rev-vdW-DF2 run on V_Mo–Vac_Te defect complex in free-standing monolayer 2H-MoTe₂ (remark: its spin or shape changed in this method; such values missed their lab check) finished: E(−/2−) - E_VBM = 1.25 eV, E_CBM - E(−/2−) = -0.14 eV, vacuum-aligned ε(-1/-2) = -3.83 eV